When Sr2SI2 (R-3m, rhombohedral) is calculated with optB86b-vdW, the heat of formation is -2.2 eV atom⁻¹. When In3GaAsSb3 (R3m) is calculated with DFT (r2SCAN), the heat of formation is -0.3 eV atom⁻¹. When ordered In0.25Ga0.5Al0.25Sb (P-42m, tetragonal) is calculated with optB88-vdW, the heat of formation is -0.2 eV atom⁻¹. We ran DFT (r2SCAN) on AlCuTa2 (I4/mmm, tetragonal) and found that its heat of formation is -0.1 eV atom⁻¹. When BiSb3S4TeSe (Cm, monoclinic) is calculated with DFT-LDA (remark: doubtful: it includes the strain energy of another functional's geometry), the heat of formation is -0.3 eV atom⁻¹. When AlYCO (R-3m, rhombohedral) is calculated with SOGGA11, the heat of formation is -1.7 eV atom⁻¹. We ran r2SCAN-L on ZnIrHfMg (F-43m, cubic) and found that its heat of formation is -0.5 eV atom⁻¹. When TlIn2Hf (I-4m2, tetragonal) is calculated with hybrid DFT (HSE06), the heat of formation is 0.0 eV atom⁻¹.